crystal	space group	case	method	remark	result
ordered Ta0.5Nb1.5MnRu3	I4mm	-	AM05	-	electronic density of states near the Fermi level (within about 0.4 eV) 0.748 states/eV per atom; spin polarization around the Fermi energy 13.73 %; max. atomic spin moment ms 3.507 μ_B
VPt4	I4/m	-	PBEsol	-	formation energy -0.4 eV atom⁻¹
MgNi5	-	slab model of the (010) surface, thickness ~11 Å, Au replacing the outermost Ni atoms	LDA	-	net magnetic moment μ 0.1 μ_B/atom
Zr4CuSe4S4	F-43m	-	TM	doubtful: it includes the strain energy of another functional's geometry	formation energy -1.4 eV atom⁻¹
Nb2PtGa3	P63/mmc	-	PBEsol	without LO-TO splitting	highest Γ-point phonon frequency 329 cm-1
InGaNAs	Cm	(010) surface plane, slab thickness = 5.5 Å	r2SCAN	-	ionization energy 5.0 eV
Cd2HgSe3	R3	Zn_Cd defect (site 2 of 2), 1 in every 8 substituted	HSE06	-	calculated maximum gap around the Fermi energy 0.915 eV; calculated occupied-unoccupied gap 0.915 eV
La5Pd2Au	I4/mcm	neutral Vac_La defect (14-fold site), 32-atom simulation cell, with respect to the elemental phases	PBEsol	-	defect formation enthalpy ΔHf 1.2 eV
MgTiAu4	-	slab model of the (010) surface, thickness ≈ 9 Å, indexed as {001} in the underlying tetragonal cell, Hg substituted for the outermost Au	r2SCAN	-	work function Φ 4.5 eV
Ca2MgAsSb	Cmc21	(100) surface plane, slab thickness = 6.6 Å	HSE06	-	electron affinity 3.3 eV
Ru2Co3Ni	P3m1	(11-20) surface plane, slab thickness = 6.5 Å	r2SCAN	doubtful: it includes the strain energy of another functional's geometry	surface energy γ 2.6 J/m2
FeC6Sn2N6	P-3	-	PBEsol+DMFT	-	max. long-lived d moment (PM state) 0.030 μ_B; highest instantaneous on-site magnetic moment of the d electrons 1.436 μ_B
YbNi2B2C (ytterbium nickel borocarbide)	I4/mmm	-	r2SCAN	doubtful: the average over energy may be far from the value at the Fermi level itself, and can even change the other way	electronic density of states near the Fermi level (within about 0.4 eV) 1.608 states/eV per atom
ScNbCo2	P4/mmm	(110) surface plane, slab thickness = 4.3 Å	PBEsol	-	work function Φ 3.8 eV
Au6Ag5Cu	Immm	neutral Cu_Ag defect (site 1 of 3), 36-atom host supercell	r2SCAN	-	mean outward displacement of first-shell atoms from the defect site -0.043 Å; largest displacement of a host atom 0.060 Å
C14 Laves phase KNa2	-	(10-10) surface plane, slab thickness = 6.3 Å	r2SCAN	-	work function Φ 2.5 eV
Sc2Mn3Ge	P63/mmc	(10-10) surface, 8.5 Å film	r2SCAN	-	net magnetic moment μ 1.2 μ_B/atom
ordered PbSe0.5Te0.5	P4/nmm	(101) surface plane, slab thickness = 8.4 Å	LDA	doubtful: it includes the strain energy of another functional's geometry	surface energy γ 0.5 J/m2
Sr2Pd2Zn3	C2/m	(110) surface, 11.4 Å film	r²SCAN+D3(BJ)-ATM	-	work function Φ 2.7 eV
Ti3TaGe2Si6	C222	neutral Vac_Si defect (14-fold site), 24-atom simulation cell, with respect to the elemental phases	r2SCAN	-	defect formation enthalpy ΔHf 2.2 eV
CuZn2GaSe4	R3m	neutral Vac_Zn defect (site 1 of 2), 32-atom host supercell	PBEsol	doubtful: the average over energy may be far from the value at the Fermi level itself, and can even change the other way	electronic density of states near the Fermi level (within about 0.4 eV) 0.233 states/eV per atom
TlCdBr3	Pnma	(001) surface plane, slab thickness = 7.6 Å	HISS	doubtful: it includes the strain energy of another functional's geometry	surface energy γ 0.1 J/m2
WMoGe4	P4/mmm	(110) surface, 7.0 Å film	HSE06	-	electronic density of states near the Fermi level (within about 0.2 eV) 0.561 states/eV per atom
Sr2YScAg2S2Se4	C2/m	-	HSE06	-	calculated band gap 2.1 eV